monoclinic InNbOCl4 [#5] | r²SCAN+rVV10 | O 2p electron count per atom (filled states) 4.7 | occupied O 2p band centre relative to the VBM -4.03 eV | Cl 3p electron count per atom (filled states) 5.3 | occupied Cl 3p band centre relative to the VBM -2.87 eV
tetragonal Sc2TaRh5B2 (scandium tantalum rhodium boride) [#127] | r²SCAN | real part ε_1 of the complex permittivity for 633 nm light 10 | dielectric loss factor ε″ at 633 nm wavelength 18
tetragonal Ag4SeF3 [#139] | r²SCAN | C11 105 GPa | C12 57.9 GPa | C13 65.3 GPa | C33 141 GPa | C44 1.5 GPa | C66 3.1 GPa
tetragonal intermetallic Y2RuIr3Ga4 [#115] | r²SCAN | Ir–Ga nearest-neighbor distance 2.43 Å | Ru–Ga nearest-neighbor distance 2.46 Å | Y–Ru nearest-neighbor distance 3.09 Å
bcc indium | r²SCAN | enthalpy of formation 0.02 eV per atom
tetragonal Tl2VCl5 (thallium vanadium chloride) [#123] | r²SCAN+U+rVV10 | electron eff. mass (ab plane) 10 m0 | electron effective mass along the c axis 20 m0
tetragonal intermetallic ZrRh5Zn2 [#139] | r²SCAN | calculated band gap 0.00 eV
YNbAl [P4/nmm] | r²SCAN | absorptive part of the interband relative permittivity at 0.5 eV 41 | absorptive part of the interband relative permittivity at 0.75 eV 37 | absorptive part of the interband relative permittivity at 1 eV 36 | absorptive part of the interband relative permittivity at 1.25 eV 31 | absorptive part of the interband relative permittivity at 1.5 eV 21 | absorptive part of the interband relative permittivity at 2 eV 16